interstitial O near the interface of SiO2 on the polar faces of 4H-SiC, 4.6 Å into the 4H-SiC from interface 1, the Si face, (0001), of 4H-SiC against SiO2, bonded to 1 C + 1 Si at charge 0, bonded to 3 Si at charge -2 | HSE06 hybrid DFT (remark: one site in one model; shallow levels aren't counted) | q(EF = E_VBM), 4H-SiC 0.00 e | stable charge state for EF at the 4H-SiC conduction band minimum -2 e